Crystal & Space group & System & Method & Result & experimental value \\
\hline
WMo2S3Se3 & Cm & two-dimensional crystal, 1 layer thick & MACE-MPA-0+D3(BJ) (machine-learned potential) & cleaving energy 0.5 J/m^2 & - \\
WSiC2(11-20) surface & P63mc & slab thickness = 6.2 Å & DFT-PBE & γ_surf 1.9 J/m^2 & - \\
rhombohedral lanthanum aluminate & - & substitutional silicon on the aluminum site, 1 out of 8 & DFT-PBEsol & theoretical largest spacing between adjacent energy levels near the Fermi level 3.551 eV; theoretical energy of the lowest unoccupied state relative to the highest occupied state 0.000 eV & undoped LaAlO3 (perovskite, R-3c): band gap 5.6 eV \\
MoRu5 & P-6m2 & substitutional cobalt on the ruthenium site (site 3 of 3), 5% Co doping & PW91 & density of states N(E) averaged over approximately E_F ± 0.4 eV 0.928 states/eV per atom & - \\